Computed values

Formula	Space group	System	Theory	Remark	Result	experiment
a-InGaZnO4 model prepared by cooling at 3 K/ps	-	O atom (bonded to 1 Ga and 3 Zn; 3.21 Å from the defect) at an O vacancy holding two H (charge 0; as two H on metals; the missing O was bonded to 3 In and 1 Zn; nearest metals Zn at 1.9 Å, In at 2.2 Å, In at 2.2 Å, In at 2.3 Å and Ga at 3.1 Å)	LAK on r2SCAN geometries	such values missed their lab check; a learned potential made the glass; the sign means little, as η is near 1	quadrupole coupling C_Q of ¹⁷O 1.83 MHz	-
freestanding (011)-oriented monoclinic HfO2 (P21/c) thin film with a thickness of 8 cation layers	-	2 × (O → 2 F) per face per cell, cell area 37 Å²	r2SCAN+rVV10	the same calculation in HSE06 missed its lab check; the k-mesh can miss a band edge	ionisation energy (from the bulk band edge, mean of both faces) 9.76 eV	-
orthorhombic dinickel silicide (Ni2Si)	Pnma, #62	(001) facet, outer planes as cut: Si/Ni/Ni/Si at depths of 0.0/0.4/1.2/1.6 Å, axes: 5.0 × 3.7 × 7.0 Å	RPBE//rev-vdW-DF2	not checked against measurements	work function 4.75 eV	Ni2Si (Pnma): work function 4.94 eV
CH3N(CH3)CH2C(CH3)O adsorbed on Al-terminated θ-CuAl2(001)	-	-	optB88-vdW//rev-vdW-DF2	the same calculation in rev-vdW-DF2 missed its lab check	adsorption energy (negative if bound) -3.08 eV; formation energy (against CH4(g), H2O(g), NH3(g) and H2(g)) 2.26 eV	-
SiH3OCH(CH2N(CH3)2)(CH3) fragment on Ni–Si-terminated NiSi (111)	-	-	optB88-vdW//rev-vdW-DF2	the same calculation in rev-vdW-DF2 missed its lab check on binding energies; some starts fell apart, so it may be short-lived	harmonic free energy of adsorption at 10 Pa (200 °C) 0.18 eV; harmonic free energy of adsorption at 10 Pa (300 °C) 0.46 eV; harmonic free energy of adsorption at 10 Pa (400 °C) 0.73 eV	-
electron-induced ion-pair dissociation of gaseous As2H4 into AsH2⁺ and AsH2⁻	-	parent molecule: diarsane	PBE0-D3(BJ)//ωB97X-D3(BJ)	not checked against measurements	thermochemical threshold energy at 0 K 10.40 eV	-
HfCp(NMe2)3 adsorbed on bare TiN(111), ending in Ti	-	molecular adsorption, coverage 0.68 nm⁻²	vdW-DF2	partly dissociated, with a bond stretched by over 18%; at best metastable, as a reacted form is lower in r2SCAN+rVV10	shortest bond from adsorbate C to surface Ti 2.10 Å	-
hydroxylated α-cristobalite SiO2(101) (4.9 OH/nm², single silanols)	-	etch step (*CH2)(*O)2SiF + HCl(g) → (*CH2)(*O)SiClF + *OH (HCl breaking the Si-O back bond; CH2 in place of one of the site's O neighbours), 1.63 nm² supercell	HSE06-D3(BJ)//r2SCAN+rVV10 with a CCSD(T) cluster correction	r2SCAN+rVV10 missed its lab check on barriers	activation barrier (from the adsorbed state) 1.69 eV; transition-state energy (relative to the separated reactants) 1.33 eV; reverse barrier 0.45 eV	-